Simulation summary

At the BLYP level, LaO2 (010) in Immm (13.2 Å thick film) shows an electron affinity of 1.26 eV. At the r²SCAN level, BaCdAsF (100) in P4/nmm (13.1 Å thick film) shows an electron affinity of 2.37 eV. According to PBEsol, a slab model of the (110) surface of Ba2CaTeO6 (~12 Å thick) has an electron affinity of 2.85 eV. According to LDA, CsK2At3 (10-10) in P-3m1 (9.0 Å thick film) has an electron affinity of 2.54 eV. At the LDA level, Sr2Sc2O5 (110) in C2/m (7.7 Å thick film) shows an electron affinity of 1.34 eV. At the r²SCAN level, InGa4PAs4 (11-20) in R3m (6.0 Å thick film) shows an electron affinity of 4.70 eV. According to r²SCAN, Sr2AuN (11-20) in R3m (5.7 Å thick film) has an electron affinity of 2.31 eV. At the SCAN+rVV10 level, a neutral Se vacancy defect (Vac_Se) (next to 2 Hf and 1 Sn) in a sheet of HfSn2S2Se4 (supercell of 27 atoms) shows an electron affinity of 5.32 eV. At the HSE06 level, Fr2NaInF6 (110) in Fm-3m (6.4 Å thick film) shows an electron affinity of 1.90 eV. At the HSE06 level, barium zinc oxysulfide (110) in Pca21 (10.2 Å thick film) shows an electron affinity of 1.68 eV. At the SCAN+rVV10 level, a sheet of SnGeSTe in Pm (2 layers) (remark: doubtful) shows an electron affinity of 4.83 eV. According to optB88-vdW, lanthanum orthoantimonate (001) in I41/a (11.6 Å thick film) has an electron affinity of 4.15 eV. At the HSE06 level, CaH2F4 (010) in Fddd (10.1 Å thick film) shows an electron affinity of 1.13 eV. According to HSE06, the (11-20) surface of HgGeSe in P3m1 (3.9 Å film) (remark: doubtful: this k-mesh is coarse for a metal) has an electron affinity of 3.68 eV. According to r²SCAN, BaOsCoO6 (11-20) in P312 (10.2 Å thick film) has an electron affinity of 5.22 eV. According to PBEsol, a slab model of the (11-20) surface of Y2CF2 (ca. 7 Å thick, in the ordered crystal's own setting) has an electron affinity of 1.79 eV.